DFT results

## the gas-phase dissociative ionization e⁻ + C2F3Br → C2F3⁺ + Br + 2 e⁻, parent molecule: bromotrifluoroethylene
B2GP-PLYP-D3(BJ)//ωB97X-D3(BJ) results
remark: this method's mean absolute error is over its lab check's limit; a ground state's spin is unsure
minimum energy thermochemically required for the reaction at 0 K: 13.38 eV

## gas-phase dissociative ionization e⁻ + Zr(OiPr)2 → Zr(OiPr)⁺ + OiPr + 2 e⁻
ωB97M-V//ωB97X-D3(BJ) results
remark: not checked against measurements; a ground state's spin is unsure; spin-contaminated
minimum energy thermochemically required for the reaction at 0 K: 10.84 eV

## gas-phase dissociative ionization e⁻ + GeCl3(Me-amd) → GeCl2(Me-amd)⁺ + Cl + 2 e⁻, Me-amd: N,N'-dimethylacetamidinato
PBE0-D3(BJ)//ωB97X-D3(BJ) results
remark: not checked against measurements
minimum energy thermochemically required for the reaction at 0 K: 9.56 eV

## gas-phase dissociative ionization e⁻ + BH2(OSiMe3) → BH2 + OSiMe3⁺ (rearranged) + 2 e⁻
CCSD(T)//ωB97X-D3(BJ) results
remark: not checked against measurements
minimum energy thermochemically required for the reaction at 0 K: 12.59 eV

## gas-phase dissociative electron attachment e⁻ + SiH3CH2SiH2Me → SiH2Me⁻ + CH2SiH3, parent molecule: 1,3-disilabutane
PBE0-D3(BJ)//ωB97X-D3(BJ) results
remark: not checked against measurements
minimum energy thermochemically required for the reaction at 0 K: 2.65 eV

## gas-phase ion-pair formation e⁻ + CuMe2 → CuMe⁺ + CH3⁻ + e⁻
B2GP-PLYP-D3(BJ)//ωB97X-D3(BJ) results
remark: not checked against measurements
minimum energy thermochemically required for the reaction at 0 K: 9.15 eV

## gas-phase dissociative ionization e⁻ + RuEt(CO) → RuEt + CO⁺ + 2 e⁻
r2SCAN-D4//ωB97X-D3(BJ) results
remark: not checked against measurements; a species has a lower, rearranged form
minimum energy thermochemically required for the reaction at 0 K: 16.53 eV

## gas-phase ion-pair formation e⁻ + TeH(SiMe3) → Te(SiMe3)⁺ + H⁻ + e⁻
CCSD(T)//ωB97X-D3(BJ) results
remark: not checked against measurements
minimum energy thermochemically required for the reaction at 0 K: 9.96 eV

## gas-phase dissociative ionization e⁻ + Ir(acac)(chd) → Ir(chd) + acac⁺ (rearranged) + 2 e⁻, acac: acetylacetonato, chd: 1,3-cyclohexadiene
PBE0-D3(BJ)//ωB97X-D3(BJ) results
remark: not checked against measurements
minimum energy thermochemically required for the reaction at 0 K: 13.52 eV

## gas-phase DEA channel Ir(allyl) + e⁻ → allyl⁻ + Ir
CCSD(T)//ωB97X-D3(BJ) results
remark: not checked against measurements; some of this molecule's thresholds have a large triples correction; includes a large, rough spin-orbit shift
minimum energy thermochemically required for the reaction at 0 K: 2.80 eV

## gas-phase ion-pair formation e⁻ + SiMe4 → SiMe3⁺ + CH3⁻ + e⁻
PBE0-D3(BJ)//ωB97X-D3(BJ) results
remark: not checked against measurements
minimum energy thermochemically required for the reaction at 0 K: 10.10 eV

## gas-phase electron-impact dissociative ionization HfF(OH)2 + e⁻ → OH⁺ + HfF(OH) + 2e⁻
PBE0-D3(BJ)//ωB97X-D3(BJ) results
remark: not checked against measurements
minimum energy thermochemically required for the reaction at 0 K: 18.43 eV

## the gas-phase dissociative ionization e⁻ + MnO(OH) → Mn(OH) + O⁺ + 2 e⁻
ωB97M-V//ωB97X-D3(BJ) results
remark: not checked against measurements; spin-contaminated
minimum energy thermochemically required for the reaction at 0 K: 17.93 eV

## the gas-phase dissociative ionization e⁻ + FeH(CO)3 → FeH(CO)2 + CO⁺ + 2 e⁻
ωB97M-V//ωB97X-D3(BJ) results
remark: not checked against measurements; a ground state's spin is unsure
minimum energy thermochemically required for the reaction at 0 K: 15.52 eV

## gas-phase EI fragmentation CoI2 + e⁻ → [CoI]⁺ + I + 2e⁻
CCSD(T)//ωB97X-D3(BJ) results
remark: not checked against measurements; includes a large, rough spin-orbit shift
minimum energy thermochemically required for the reaction at 0 K: 11.25 eV

## gas-phase dissociative electron attachment e⁻ + CrO2H(OiPr) → CrO2(OiPr)⁻ + H
PBE0-D3(BJ)//ωB97X-D3(BJ) results
remark: not checked against measurements; the double hybrid and the other functionals disagree
minimum energy thermochemically required for the reaction at 0 K: -0.47 eV